First-principles data

Within PBEsol, Re on Rh's site at the 1/2⟨110⟩ 60° dislocation in Rh (Fm-3m) (Burgers vector 1/2⟨110⟩, line along ⟨110⟩, glide plane (111), one defect per 8.0 Å of line) is found to have a Re nearest-neighbour distance at the dislocation core of 2.61 Å, a Löwdin atomic charge of Re at the dislocation core of 0.30 e, a separation between the most favourable binding site and the centre of the dislocation core of 3.6 Å and a ΔV/V (Voronoi) of its most favorable site in the clean core of 4.0 %.